We ran transition-state theory on optB88-vdW//r2SCAN+rVV10 on triethylaluminium adsorbed on a full inhibitor layer of aniline (bound by aniline → C6H6N* + ½ H2; 2.0 per nm²), less one molecule per cell, on bare W(110) surface (in-plane cell area 1.48 nm², pressure of the gas 10 Pa) (remark: not checked against measurements; with estimated vibrations) and found that its log10 θ_eq of the intact molecule at 250 °C, neglecting reactions is 0.0.

When tricarbonyl(trimethylenemethane)ruthenium adsorbed on a full inhibitor layer of aniline (bound by aniline + OH* → C6H6N* + H2O; 4.5 per nm²) on non-crystalline Al₂O₃ with 7.2 surface OH groups per square nanometer (in-plane cell area 1.11 nm², pressure of the gas 10 Pa) is calculated with transition-state theory on HSE06-D3(BJ)//r2SCAN+rVV10 (remark: not checked against measurements; one patch of a glass that a learned potential made; the slab has a lower form; with estimated vibrations), the log10 θ_eq of the intact molecule at 250 °C, neglecting reactions is -9.6.